Calculated properties

With PBEsol, we obtain for the band of the Ge-H stretch of GeH bonded to three Si (one mode per cell) at the reacting site before the step Cl* + H* → HCl(g) (at an adatom and the nearest rest atom (Si-Cl and Ge-H)) on otherwise clean Si(111)-2×2 with adatoms (A_cell = 1.5 nm²) (remark: not checked against measurements; rough, from few k-points) an infrared band strength per cell, summed over the two in-plane axes of 0.1 km/mol. Calculations on a Zn atom (bonded to 5 O; to 4 O without the defect; 3.91 Å from the defect) at interstitial H (charge -1; as H on metal; nearest metals Ga at 1.5 Å, Ga at 2.6 Å, Zn at 2.9 Å, Zn at 3.0 Å and Ga at 3.1 Å) in amorphous oxide of Ga and Zn in the atomic ratio 1:2 with HSE06 on r2SCAN geometries (remark: such values missed their lab check; a learned potential made the glass; usually not the lowest form at this charge; includes a lasting rearrangement of the glass) yield a QCC C_Q for Zn-67 of 12.0 MHz.